Formula; Symmetry; System; Functional; Remark; Result
V3Mo5N8; P-3m1, No. 164; neutral Mo vacancy defect (site 3 of 3), periodic cell with 32 atoms; r²SCAN; -; density of states within about 0.4 eV of the Fermi energy 0.465 states/eV per atom
UB2C; R-3m, No. 166; substitutional S on the C site, substitution level 1/6; BEEF-vdW; -; "density of states within about 0.4 eV of the Fermi energy 0.927 states/eV per atom; spin polarisation of the electronic states near the Fermi level 40.94 %; net μ_spin per cell 10.14 Bohr magnetons; maximum atom-resolved spin moment 1.888 Bohr magnetons"
Mg3AgCu2; P4/mmm, No. 123; -; r²SCAN; -; density of states within about 0.4 eV of the Fermi energy 0.288 states/eV per atom
CaCo2Ga3; Cmcm; -; HISS; -; density of states within about 0.4 eV of the Fermi energy 0.360 states/eV per atom
TaV2Si6; C222; neutral Ta vacancy, 36-atom cell; HSEsol; -; density of states within about 0.4 eV of the Fermi energy 0.287 states/eV per atom
Sc3MoN4; P2/c; neutral Sc vacancy (site 2 of 3), 32-atom cell; r²SCAN; -; density of states within about 0.4 eV of the Fermi energy 0.207 states/eV per atom
BaAuIn2Si; I4mm, No. 107; -; r2SCAN+SOC; -; density of states within about 0.4 eV of the Fermi energy 0.334 states/eV per atom
Cs2MoCl4I2; I4/mmm; -; GGA-PBEsol; -; "density of states within about 0.4 eV of the Fermi energy 0.418 states/eV per atom; spin polarisation of the electronic states near the Fermi level 99.23 %; maximum atom-resolved spin moment 1.439 Bohr magnetons"
Zr6CuSb2; P-62m; In substituting for Sb, 25% In; r²SCAN; -; density of states within about 0.4 eV of the Fermi energy 0.877 states/eV per atom
Cd2Pt3Si; R-3m, No. 166; -; GGA-PBEsol; doubtful: the average over energy may be far from the value at the Fermi level itself, and can even change the other way; density of states within about 0.4 eV of the Fermi energy 0.270 states/eV per atom
RhAu2Bi4; C2/m, No. 12; neutral Bi vacancy defect (site 1 of 3), periodic cell with 28 atoms; MS-PBEl; -; density of states within about 0.4 eV of the Fermi energy 0.517 states/eV per atom
Y3InO; P63/mmc; neutral O vacancy, 30-atom cell; GGA-PBEsol; -; density of states within about 0.4 eV of the Fermi energy 0.879 states/eV per atom